Calculated properties

Within transition-state theory on ωB97M-V//r²SCAN+rVV10 with a CCSD(T) cluster correction, the etch step (*Ge)(*Si)(*SiH)SiF + HF(g) → (*Ge)(*Si)SiF2 + *SiH2 (HF breaking the Si-Si dimer bond; Ge in place of one of the site's Si neighbours) on H-terminated Si(100)-(2×1), one H per dimer atom (lateral cell area of 1.18 nm²) (remark: r2SCAN+rVV10 missed its lab check on barriers) is found to have a log10(rate/s⁻¹) per free site, from the gas at 1 Torr and 25 °C of -19.9, a log10(rate/s⁻¹) per free site, from the gas at 1 Torr and 250 °C of -10.0, a log10(rate/s⁻¹) per free site, from the gas at 1 Torr and 600 °C of -4.6, a log10 of the unimolecular rate constant in s⁻¹ at 25 °C, adsorbed state to transition state of -15.7, a log10 of the unimolecular rate constant in s⁻¹ at 250 °C, adsorbed state to transition state of -3.6 and a log10 of the unimolecular rate constant in s⁻¹ at 600 °C, adsorbed state to transition state of 2.8.

Within transition-state theory on rev-vdW-DF2//r²SCAN+rVV10, the reaction SiH4(g) + Cl* → H* + SiH3Cl(g) (exchange with a surface group; the two bonds swap partners) at a surface Si atom on Cl-terminated Si(001)-(2×1) with one subsurface Ge atom directly below the reaction site (2.36 nm² slab cell) (remark: not checked against measurements) is found to have a log10(rate/s⁻¹) per free site from the gas at 1 Torr, 400 °C of -7.9, a log10(rate/s⁻¹) per free site from the gas at 1 Torr, 600 °C of -5.4, a log10(rate/s⁻¹) per free site from the gas at 1 Torr, 800 °C of -3.7 and a log10(rate/s⁻¹) per free site from the gas at 1 Torr, 1000 °C of -2.6.

Within transition-state theory on r²SCAN+rVV10, the etch step (*O)GeF3 + H2O(g) → *OH + GeF3(OH)(g) (H2O breaking the last Ge-O back bond; once the site has reacted with 2 HF; Ge in place of the reacting Si atom; the site also has a dative bond to *OH) on α-cristobalite SiO2(101) surface with 4.9 single silanols/nm² (periodic slab with a lateral area of 1.63 nm²) (remark: this method missed its lab check on barriers; the products lie above the transition state) is found to have a log10(r/s⁻¹) for barrier crossing per vacant site from the gas at 1 Torr and 250 °C of 0.7, a log10(r/s⁻¹) for barrier crossing per vacant site from the gas at 1 Torr and 600 °C of 1.0, a common logarithm of the rate coefficient in s⁻¹ for crossing the barrier from the adsorbed state at 25 °C of -3.6, a common logarithm of the rate coefficient in s⁻¹ for crossing the barrier from the adsorbed state at 250 °C of 3.6 and a common logarithm of the rate coefficient in s⁻¹ for crossing the barrier from the adsorbed state at 600 °C of 7.4.

Within transition-state theory on HSE06-D3(BJ)//r²SCAN+rVV10, the reaction SiH2Cl2(g) + H* → SiHCl2* + H2(g) (exchange with a surface group; the two bonds swap partners) at a surface Ge atom on H-covered Ge(111) (1.25 nm² cell) (remark: not checked against measurements) is found to have a log10(rate/s⁻¹) per free site from the gas at 1 Torr, 300 °C of -14.5, a log10(rate/s⁻¹) per free site from the gas at 1 Torr, 400 °C of -12.0, a log10(rate/s⁻¹) per free site from the gas at 1 Torr, 500 °C of -10.2, a log10 of the rate coefficient in s⁻¹ for crossing the barrier out of the adsorbed state at 300 °C of -6.3, a log10 of the rate coefficient in s⁻¹ for crossing the barrier out of the adsorbed state at 400 °C of -3.5 and a log10 of the rate coefficient in s⁻¹ for crossing the barrier out of the adsorbed state at 500 °C of -1.5.